Simulation summary

We ran BEEF-vdW on rescaled rev-vdW-DF2 geometries on one Ta-for-Si substitution 0.4 Å deep in NbSi2(10-12) with Si termination (remark: the same calculation in rev-vdW-DF2 missed its lab check on pure metals) and found that its E_sub (Ta replacing Si, solid Ta and Si as references) is 1.93 eV and its energy of segregation from the corresponding site 4.1 Å deep to this site (negative if favorable) is 0.12 eV.
When a single N_Si defect 0.5 Å beneath the Si-terminated t-MoSi2(112) surface (N moves off-site on relaxation) is calculated with rev-vdW-DF2 (remark: this method missed its lab check on pure metals; metastable, as a structure with a displaced host atom lies over 1 eV lower), the substitution energy of N for Si (N referenced to gas-phase NH3 minus 3/2 H2, Si to solid Si) is 2.04 eV and the energy of segregation from the corresponding site 4.4 Å deep to this site (negative if favorable) is -1.77 eV.